Computed values

Crystal	Space group	Case	experimental value	Functional	Remark	Highest phonon wavenumber at q = 0 (without LO–TO splitting) [cm⁻¹]
zincblende MgTe	-	+2% axial strain along [001] at fixed cross-section	unstrained MgTe (phase not stated): zone-centre TO phonon 235 cm⁻¹ (300 K, Raman spectroscopy)	DFT (PBEsol)	without LO-TO splitting	233
Nb₂MoPd	P4/mmm	-	-	HISS	without LO-TO splitting	267
ordered Mg₀.₂₅Zn₀.₇₅Se₀.₅Te₀.₅	Pm	lattice fixed to that of CdZn₃Se₂Te₂	-	PET-OMat-S (machine-learned potential)	without LO-TO splitting	257
In₂Ga₅P₇	R3m	-	-	PET-OMAD-S (machine-learned potential)	without LO-TO splitting	372